Calculated properties

r2SCAN+rVV10 shifted to the HSE06 gap predicts that C$_{14}$H$_{11}$CrNO$_2$ (P$\bar{1}$, No. 2) has an E$_{onset}$ (direct absorption, α = 1/μm) of 2.80 eV, a calculated energy difference ΔE (absorption onset minus band gap) of 0.03 eV, an E$_{onset}$ (direct absorption, α = 10/μm) of 2.81 eV, an α$_{dir}$(589 nm) of 0.00 per μm and an ideal solar cell efficiency η (thickness L = 0.5 μm, direct absorption) of 7.0 %. r2SCAN+U shifted to the HSE06 gap gives MgFe2PdO6 (R3) an E$_{onset}$ (direct absorption, α = 1/μm) of 2.76 eV, a calculated energy difference ΔE (absorption onset minus band gap) of 0.03 eV, an E$_{onset}$ (direct absorption, α = 10/μm) of 2.80 eV, an α$_{dir}$(589 nm) of 0.00 per μm and an ideal solar cell efficiency η (thickness L = 0.5 μm, direct absorption) of 7.7 %. r2SCAN+rVV10 shifted to the HSE06 gap predicts that C$_{22}$H$_{32}$CdN$_{12}$O$_{10}$ (P$\bar{1}$, No. 2) has an E$_{onset}$ (direct absorption, α = 1/μm) of 3.85 eV, a calculated energy difference ΔE (absorption onset minus band gap) of 0.03 eV, an E$_{onset}$ (direct absorption, α = 10/μm) of 4.46 eV, an α$_{dir}$(589 nm) of 0.00 per μm and an ideal solar cell efficiency η (thickness L = 0.5 μm, direct absorption) of 0.1 %. r2SCAN shifted to the HSE06 gap gives Ba$_2$MnSe$_2$F$_2$ (P$\bar{4}$m2, No. 115) an E$_{onset}$ (direct absorption, α = 1/μm) of 3.32 eV, a calculated energy difference ΔE (absorption onset minus band gap) of 0.11 eV, an E$_{onset}$ (direct absorption, α = 10/μm) of 3.66 eV, an α$_{dir}$(589 nm) of 0.00 per μm and an ideal solar cell efficiency η (thickness L = 0.5 μm, direct absorption) of 2.0 %. r2SCAN+U shifted to the HSE06 gap gives K2MgCrF6 (I4/mmm) an E$_{onset}$ (direct absorption, α = 1/μm) of 4.29 eV, a calculated energy difference ΔE (absorption onset minus band gap) of 0.03 eV, an E$_{onset}$ (direct absorption, α = 10/μm) of 9.42 eV, an α$_{dir}$(589 nm) of 0.00 per μm and an ideal solar cell efficiency η (thickness L = 0.5 μm, direct absorption) of 0.0 %. r2SCAN shifted to the HSE06 gap gives Cd$_2$Pt$_3$O$_8$ (R$\bar{3}$m, No. 166) an E$_{onset}$ (direct absorption, α = 1/μm) of 3.38 eV, a calculated energy difference ΔE (absorption onset minus band gap) of 0.06 eV, an E$_{onset}$ (direct absorption, α = 10/μm) of 3.79 eV, an α$_{dir}$(589 nm) of 0.00 per μm and an ideal solar cell efficiency η (thickness L = 0.5 μm, direct absorption) of 1.7 %. r2SCAN shifted to the HSE06 gap gives Sr(NO$_3$)$_2$ (Fdd2, No. 43) an E$_{onset}$ (direct absorption, α = 1/μm) of 5.48 eV, a calculated energy difference ΔE (absorption onset minus band gap) of 0.08 eV, an E$_{onset}$ (direct absorption, α = 10/μm) of 6.53 eV, an α$_{dir}$(589 nm) of 0.00 per μm and an ideal solar cell efficiency η (thickness L = 0.5 μm, direct absorption) of 0.0 %. r2SCAN shifted to the HSE06 gap gives CaGa$_2$TeO$_6$ (C2/c, No. 15) an E$_{onset}$ (direct absorption, α = 1/μm) of 4.38 eV, a calculated energy difference ΔE (absorption onset minus band gap) of 0.02 eV, an E$_{onset}$ (direct absorption, α = 10/μm) of 4.50 eV, an α$_{dir}$(589 nm) of 0.00 per μm and an ideal solar cell efficiency η (thickness L = 0.5 μm, direct absorption) of 0.0 %. r2SCAN shifted to the HSE06 gap gives CaNpTiO$_6$ (P$\bar{3}$1c, No. 163) an E$_{onset}$ (direct absorption, α = 1/μm) of 4.69 eV, a calculated energy difference ΔE (absorption onset minus band gap) of 1.09 eV, an E$_{onset}$ (direct absorption, α = 10/μm) of 4.86 eV, an α$_{dir}$(589 nm) of 0.00 per μm and an ideal solar cell efficiency η (thickness L = 0.5 μm, direct absorption) of 0.1 %. r2SCAN shifted to the HSE06 gap gives tetragonal TaO(PO$_4$) an E$_{onset}$ (direct absorption, α = 1/μm) of 6.01 eV, a calculated energy difference ΔE (absorption onset minus band gap) of 0.45 eV, an E$_{onset}$ (direct absorption, α = 10/μm) of 6.12 eV, an α$_{dir}$(589 nm) of 0.00 per μm and an ideal solar cell efficiency η (thickness L = 0.5 μm, direct absorption) of 0.0 %. r2SCAN shifted to the HSE06 gap gives NaTlGeF6 (P312) an E$_{onset}$ (direct absorption, α = 1/μm) of 6.44 eV, a calculated energy difference ΔE (absorption onset minus band gap) of 0.17 eV, an E$_{onset}$ (direct absorption, α = 10/μm) of 6.64 eV, an α$_{dir}$(589 nm) of 0.00 per μm and an ideal solar cell efficiency η (thickness L = 0.5 μm, direct absorption) of 0.0 %. r2SCAN+U+rVV10 shifted to the HSE06 gap gives LiMnBr$_3$ (P2$_1$/m, No. 11) an E$_{onset}$ (direct absorption, α = 1/μm) of 4.92 eV, a calculated energy difference ΔE (absorption onset minus band gap) of 0.24 eV, an E$_{onset}$ (direct absorption, α = 10/μm) of 5.58 eV, an α$_{dir}$(589 nm) of 0.00 per μm and an ideal solar cell efficiency η (thickness L = 0.5 μm, direct absorption) of 0.0 %. r2SCAN+rVV10 shifted to the HSE06 gap predicts that C$_{24}$H$_{26}$Br$_2$Si$_2$ (P$\bar{1}$, No. 2) has an E$_{onset}$ (direct absorption, α = 1/μm) of 2.95 eV, a calculated energy difference ΔE (absorption onset minus band gap) of 0.02 eV, an E$_{onset}$ (direct absorption, α = 10/μm) of 2.97 eV, an α$_{dir}$(589 nm) of 0.00 per μm and an ideal solar cell efficiency η (thickness L = 0.5 μm, direct absorption) of 3.3 %. r2SCAN+U shifted to the HSE06 gap gives GeVO$_4$ (I4$_1$md, No. 109) an E$_{onset}$ (direct absorption, α = 1/μm) of 3.05 eV, a calculated energy difference ΔE (absorption onset minus band gap) of 0.21 eV, an E$_{onset}$ (direct absorption, α = 10/μm) of 3.74 eV, an α$_{dir}$(589 nm) of 0.00 per μm and an ideal solar cell efficiency η (thickness L = 0.5 μm, direct absorption) of 4.6 %. r2SCAN+U shifted to the HSE06 gap predicts that Rb$_2$NaCeF$_6$ (I4/m, No. 87) has an E$_{onset}$ (direct absorption, α = 1/μm) of 5.61 eV, a calculated energy difference ΔE (absorption onset minus band gap) of 1.54 eV, an E$_{onset}$ (direct absorption, α = 10/μm) of 5.67 eV, an α$_{dir}$(589 nm) of 0.00 per μm and an ideal solar cell efficiency η (thickness L = 0.5 μm, direct absorption) of 0.0 %. r2SCAN+U shifted to the HSE06 gap predicts that SrCoO$_2$Br (Cmcm, No. 63) has an E$_{onset}$ (direct absorption, α = 1/μm) of 3.53 eV, a calculated energy difference ΔE (absorption onset minus band gap) of 0.00 eV, an E$_{onset}$ (direct absorption, α = 10/μm) of 4.79 eV, an α$_{dir}$(589 nm) of 0.00 per μm and an ideal solar cell efficiency η (thickness L = 0.5 μm, direct absorption) of 1.1 %. r2SCAN+rVV10 shifted to the HSE06 gap gives Cd$_3$SnBr$_8$ (R$\bar{3}$m, No. 166) an E$_{onset}$ (direct absorption, α = 1/μm) of 3.77 eV, a calculated energy difference ΔE (absorption onset minus band gap) of 1.10 eV, an E$_{onset}$ (direct absorption, α = 10/μm) of 4.09 eV, an α$_{dir}$(589 nm) of 0.00 per μm and an ideal solar cell efficiency η (thickness L = 0.5 μm, direct absorption) of 0.2 %. r2SCAN+rVV10 shifted to the HSE06 gap gives C13H10BrNO (P-1) an E$_{onset}$ (direct absorption, α = 1/μm) of 4.01 eV, a calculated energy difference ΔE (absorption onset minus band gap) of 0.02 eV, an E$_{onset}$ (direct absorption, α = 10/μm) of 4.08 eV, an α$_{dir}$(589 nm) of 0.00 per μm and an ideal solar cell efficiency η (thickness L = 0.5 μm, direct absorption) of 0.0 %. r2SCAN shifted to the HSE06 gap predicts that K7CaY2B15O30 (R32) has an E$_{onset}$ (direct absorption, α = 1/μm) of 6.88 eV, a calculated energy difference ΔE (absorption onset minus band gap) of 0.73 eV, an E$_{onset}$ (direct absorption, α = 10/μm) of 8.00 eV, an α$_{dir}$(589 nm) of 0.00 per μm and an ideal solar cell efficiency η (thickness L = 0.5 μm, direct absorption) of 0.0 %. r2SCAN+rVV10 shifted to the HSE06 gap gives C35H27N3O2 (C2) an E$_{onset}$ (direct absorption, α = 1/μm) of 4.25 eV, a calculated energy difference ΔE (absorption onset minus band gap) of 0.06 eV, an E$_{onset}$ (direct absorption, α = 10/μm) of 4.40 eV, an α$_{dir}$(589 nm) of 0.00 per μm and an ideal solar cell efficiency η (thickness L = 0.5 μm, direct absorption) of 0.0 %. r2SCAN shifted to the HSE06 gap predicts that ZnSnP$_4$O$_{12}$ (C2/c, No. 15) has an E$_{onset}$ (direct absorption, α = 1/μm) of 5.22 eV, a calculated energy difference ΔE (absorption onset minus band gap) of 0.30 eV, an E$_{onset}$ (direct absorption, α = 10/μm) of 5.63 eV, an α$_{dir}$(589 nm) of 0.00 per μm and an ideal solar cell efficiency η (thickness L = 0.5 μm, direct absorption) of 0.0 %. r2SCAN+rVV10 shifted to the HSE06 gap predicts that KNaBeCl4 (P21/m) has an E$_{onset}$ (direct absorption, α = 1/μm) of 7.01 eV, a calculated energy difference ΔE (absorption onset minus band gap) of 0.15 eV, an E$_{onset}$ (direct absorption, α = 10/μm) of 7.95 eV, an α$_{dir}$(589 nm) of 0.00 per μm and an ideal solar cell efficiency η (thickness L = 0.5 μm, direct absorption) of 0.0 %. r2SCAN+rVV10 shifted to the HSE06 gap predicts that Pb$_3$O$_2$(SO$_4$) (Cmcm, No. 63) has an E$_{onset}$ (direct absorption, α = 1/μm) of 4.11 eV, a calculated energy difference ΔE (absorption onset minus band gap) of 0.27 eV, an E$_{onset}$ (direct absorption, α = 10/μm) of 4.87 eV, an α$_{dir}$(589 nm) of 0.00 per μm and an ideal solar cell efficiency η (thickness L = 0.5 μm, direct absorption) of 0.0 %. r2SCAN+rVV10 shifted to the HSE06 gap gives defect chalcopyrite CdAl$_2$Se$_4$ (I$\bar{4}$, No. 82) an E$_{onset}$ (direct absorption, α = 1/μm) of 3.17 eV, a calculated energy difference ΔE (absorption onset minus band gap) of 0.04 eV, an E$_{onset}$ (direct absorption, α = 10/μm) of 4.06 eV, an α$_{dir}$(589 nm) of 0.00 per μm and an ideal solar cell efficiency η (thickness L = 0.5 μm, direct absorption) of 2.9 %.